CCSD(T)//ωB97X-D3(BJ) run on dissociative electron attachment to gas-phase BiOCl yielding BiO⁻ + Cl (remark: not checked against measurements) finished: minimum energy thermochemically required for the reaction at 0 K = 1.65 eV
B2GP-PLYP-D3(BJ)//ωB97X-D3(BJ) run on InH(NiPr₂) + H⁻ channel of DEA to gaseous InH₂(NiPr₂) (remark: not checked against measurements) finished: minimum energy thermochemically required for the reaction at 0 K = 2.42 eV
PBE0-D3(BJ)//ωB97X-D3(BJ) run on gas-phase ion-pair formation e⁻ + BH2(OiPr) → BH(OiPr)⁺ + H⁻ + e⁻ (remark: not checked against measurements) finished: minimum energy thermochemically required for the reaction at 0 K = 9.77 eV
r2SCAN-D4//ωB97X-D3(BJ) run on gas-phase reaction e + TiOF → TiF + O⁺ + 2e (remark: not checked against measurements; an electronic state is unsure) finished: minimum energy thermochemically required for the reaction at 0 K = 20.61 eV
ωB97M-V//ωB97X-D3(BJ) run on gas-phase dissociative ionization e⁻ + 4-MeOC6H4NH2 → C7H7O (SMILES COc1cc[c]cc1) + NH2⁺ + 2 e⁻, parent molecule: 4-methoxyaniline finished: minimum energy thermochemically required for the reaction at 0 K = 15.58 eV
PBE0-D3(BJ)//ωB97X-D3(BJ) run on gas-phase dissociative electron attachment e⁻ + HfCl2(OEt) → HfCl(OEt)⁻ + Cl (remark: not checked against measurements) finished: minimum energy thermochemically required for the reaction at 0 K = 4.48 eV
ωB97M-V//ωB97X-D3(BJ) run on gas-phase dissociative electron attachment e⁻ + Fe(acac) → Fe + acac⁻, acac: acetylacetonato (remark: not checked against measurements; a ground state's spin is unsure) finished: minimum energy thermochemically required for the reaction at 0 K = 0.51 eV
CCSD(T)//ωB97X-D3(BJ) run on the gas-phase dissociative ionization e⁻ + GaCl(OMe) → GaCl⁺ + OCH3 + 2 e⁻ (remark: not checked against measurements) finished: minimum energy thermochemically required for the reaction at 0 K = 11.44 eV
r2SCAN-D4//ωB97X-D3(BJ) run on formation of the LaCl⁺/Cl⁻ ion pair in electron collisions with free LaCl₂ molecules (remark: not checked against measurements) finished: minimum energy thermochemically required for the reaction at 0 K = 7.36 eV
ωB97M-V//ωB97X-D3(BJ) run on gas-phase CO⁺ formation via e⁻ + Ru(CO)₄(N₂) → Ru(CO)₃(N₂) + CO⁺ + 2e⁻ (remark: not checked against measurements) finished: minimum energy thermochemically required for the reaction at 0 K = 15.32 eV
B2GP-PLYP-D3(BJ)//ωB97X-D3(BJ) run on the gas-phase ion-pair formation e⁻ + Al(iPr)Cl2 → Al(iPr)Cl⁺ + Cl⁻ + e⁻ (remark: not checked against measurements) finished: minimum energy thermochemically required for the reaction at 0 K = 8.22 eV
PBE0-D3(BJ)//ωB97X-D3(BJ) run on gas-phase dissociative electron attachment e⁻ + SiH2MeCl → SiH2Cl + CH3⁻ (remark: not checked against measurements) finished: minimum energy thermochemically required for the reaction at 0 K = 3.82 eV
ωB97M-V//ωB97X-D3(BJ) run on gas-phase dissociative ionization e⁻ + SnMe3(acac) → SnMe3 + acac⁺ (rearranged) + 2 e⁻, acac: acetylacetonato (remark: not checked against measurements) finished: minimum energy thermochemically required for the reaction at 0 K = 11.56 eV
r2SCAN-D4//ωB97X-D3(BJ) run on gas-phase ion-pair formation e⁻ + GaCl2(OMe) → GaCl2⁻ + OCH3⁺ (rearranged) + e⁻ (remark: not checked against measurements) finished: minimum energy thermochemically required for the reaction at 0 K = 7.90 eV
PBE0-D3(BJ)//ωB97X-D3(BJ) run on the gas-phase dissociative electron attachment e⁻ + iPr → C3H6 + H⁻, parent molecule: isopropyl radical (remark: not checked against measurements) finished: minimum energy thermochemically required for the reaction at 0 K = 1.08 eV
ωB97M-V//ωB97X-D3(BJ) run on the gas-phase dissociative ionization e⁻ + SH(OiPr) → SH + OiPr⁺ (rearranged) + 2 e⁻ (remark: not checked against measurements) finished: minimum energy thermochemically required for the reaction at 0 K = 8.18 eV